Computed values

TaWNb2Si4Sb4 in I4mm, #107 / PET-OMat-S (machine-learned potential) / elastic constant C44 97.69 GPa / Poisson's ratio (Hill average) 0.236 / longitudinal speed of sound in a polycrystal 5.289 km/s / transverse speed of sound in a polycrystal 3.107 km/s / elastic Debye temperature 389.1 K
Ga5Al2As5Sb2 in R3m, #160, +1.5% uniaxial strain along [0001] / DFT (PBEsol) / volume 24.7 Å³/atom
InB3Al4N8 in R3m, #160 / PET-OMat-S (machine-learned potential) / volume 9.5 Å³/atom
Hf3Si3N8 in R3, #146, +3% biaxial strain in the (0001) plane / DFT (PBEsol) / volume 12.1 Å³/atom